DFT results

[r2SCAN meta-GGA] amorphous In-Ga-Zn-O (In:Ga:Zn = 2:1:2), In atom (bonded to 5 O; 2.81 Å from the defect) at an O vacancy holding two H (charge 0; as two H on metals; the missing O was bonded to 1 In, 1 Ga and 2 Zn; nearest metals Zn at 2.0 Å, Zn at 2.0 Å, Ga at 2.5 Å, In at 2.8 Å and Zn at 3.1 Å) (remark: such values missed their lab check, which had only other elements; a learned potential made the glass; includes a lasting rearrangement of the glass; the sign means little, as η is near 1): quadrupole coupling C_Q of ¹¹⁵In = 197 MHz, field-gradient asymmetry η = 0.95
[r2SCAN with semicore states] amorphous InGaZnO4 of low density (4.75 g/cm³), In atom (bonded to 5 O at 2.06 to 2.23 Å), defect-free, quenched sample 2 (remark: such values missed their lab check, which had only other elements; a learned potential made the glass): quadrupole coupling C_Q of ¹¹⁵In = -180 MHz
[HSE06 on r2SCAN geometries] amorphous In-Ga-O with In:Ga = 3:1, In atom (with a share of the trapped electrons; neighbours O at 2.10, 2.17, 2.20 and 2.47 Å; nearest metal In at 2.86 Å; 2.66 Å from the defect) at interstitial H (charge -1; as a hydroxyl; nearest metals Ga at 2.4 Å, Ga at 2.5 Å, In at 2.7 Å, Ga at 2.8 Å and In at 3.0 Å) (remark: such values missed their lab check, which had only other elements; a learned potential made the glass; it may ionize in a larger cell; metals trap two of the electrons, and in HSE06 such forms are almost never as stable as charge +1; includes a lasting rearrangement of the glass): quadrupole coupling C_Q of ¹¹⁵In = -258 MHz, field-gradient asymmetry η = 0.38
[r2SCAN meta-GGA] amorphous In-Ga-Zn-O (In:Ga:Zn = 3:1:2), In atom (with a share of the trapped electrons; neighbours O at 2.14, 2.15, 2.19, 2.25 and 2.41 Å; nearest metal In at 2.85 Å; 1.7 Å from the defect) at an O vacancy (charge 0; the missing O was bonded to 2 In, 1 Ga and 1 Zn; nearest metals In at 1.5 Å, In at 1.7 Å, Ga at 2.3 Å, Zn at 2.9 Å and Ga at 3.4 Å) (remark: such values missed their lab check, which had only other elements; a learned potential made the glass; includes a lasting rearrangement of the glass): quadrupole coupling C_Q of ¹¹⁵In = -117 MHz, field-gradient asymmetry η = 0.73
[LAK on r2SCAN geometries] amorphous In-Ga-Zn-O (In:Ga:Zn = 1:1:4), In atom (bonded to 5 O at 2.08 to 2.23 Å), defect-free quenched configuration #1 (remark: such values missed their lab check, which had only other elements; a learned potential made the glass): quadrupole coupling C_Q of ¹¹⁵In = 162 MHz
[LAK on r2SCAN geometries] amorphous In-Ga-Zn oxide (In:Ga:Zn = 1:2:1), In atom (bonded to 5 O; 3.00 Å from the defect) at an O vacancy (charge +2; the missing O was bonded to 2 In and 1 Ga; nearest metals In at 2.4 Å, Ga at 2.6 Å, Ga at 2.8 Å, In at 3.0 Å and Ga at 3.2 Å) (remark: such values missed their lab check, which had only other elements; a learned potential made the glass): quadrupole coupling C_Q of ¹¹⁵In = -294 MHz
[r2SCAN meta-GGA] amorphous In-Ga-Zn-O (In:Ga:Zn = 2:2:1), In atom (bonded to 5 O; to 6 O without the defect; 2.85 Å from the defect) at interstitial H (charge -1; as a hydroxyl; nearest metals In at 2.5 Å, Zn at 2.5 Å, In at 2.9 Å, Zn at 3.0 Å and In at 3.2 Å) (remark: such values missed their lab check, which had only other elements; a learned potential made the glass; metals trap two of the electrons, and in HSE06 such forms are almost never as stable as charge +1; includes a lasting rearrangement of the glass): quadrupole coupling C_Q of ¹¹⁵In = -139 MHz, field-gradient asymmetry η = 0.85
[HSE06 on r2SCAN geometries] amorphous In-Ga-Zn-O (In:Ga:Zn = 4:2:3), In atom (with a share of the trapped electrons; neighbours O at 2.15, 2.29 and 2.39 Å; nearest metal Zn at 2.67 Å; 1.36 Å from the defect) at an O vacancy (charge 0; the missing O was bonded to 1 In, 1 Ga and 1 Zn; nearest metals In at 1.4 Å, Zn at 1.9 Å, Zn at 2.7 Å, Ga at 3.1 Å and In at 3.4 Å) (remark: such values missed their lab check, which had only other elements; a learned potential made the glass): quadrupole coupling C_Q of ¹¹⁵In = -478 MHz, field-gradient asymmetry η = 0.13
[LAK on r2SCAN geometries] amorphous In-Ga-Zn-O (In:Ga:Zn = 3:2:1), In atom (with a share of the trapped electrons; neighbours O at 2.16, 2.28, 2.31 and 2.38 Å; nearest metal In at 2.89 Å; 5.52 Å from the defect) at interstitial H (charge -1; as a hydroxyl; nearest metals Ga at 2.3 Å, Zn at 2.5 Å, Ga at 2.6 Å, In at 2.8 Å and In at 2.8 Å) (remark: such values missed their lab check, which had only other elements; a learned potential made the glass; metals trap two of the electrons, and in HSE06 such forms are almost never as stable as charge +1; includes a lasting rearrangement of the glass): quadrupole coupling C_Q of ¹¹⁵In = -314 MHz, field-gradient asymmetry η = 0.57
[LAK on r2SCAN geometries] amorphous In-Ga-Zn-O (In:Ga:Zn = 2:1:1), In atom (bonded to 5 O; 3.96 Å from the defect) at an O vacancy holding one H (charge +1; as H on metal; the missing O was bonded to 3 In and 1 Zn; nearest metals In at 1.9 Å, In at 2.5 Å, Zn at 2.6 Å, In at 2.7 Å and In at 3.3 Å) (remark: such values missed their lab check, which had only other elements; a learned potential made the glass; includes a lasting rearrangement of the glass): quadrupole coupling C_Q of ¹¹⁵In = -173 MHz
[HSE06 on r2SCAN geometries] amorphous In2O3, In atom (bonded to 6 O; 3.70 Å from the defect) at an O vacancy holding one H (charge +1; as H on metal; the missing O was bonded to 4 In; nearest metals In at 1.8 Å, In at 2.6 Å, In at 2.6 Å, In at 3.6 Å and In at 3.6 Å) (remark: such values missed their lab check, which had only other elements; a learned potential made the glass; includes a lasting rearrangement of the glass): quadrupole coupling C_Q of ¹¹⁵In = 251 MHz
[r2SCAN meta-GGA] amorphous In-Ga-Zn oxide (In:Ga:Zn = 5:1:3), In atom (bonded to 6 O at 2.04 to 2.48 Å), defect-free, quenched sample 4 (remark: such values missed their lab check, which had only other elements; a learned potential made the glass; the sign means little, as η is near 1): quadrupole coupling C_Q of ¹¹⁵In = -334 MHz, field-gradient asymmetry η = 0.93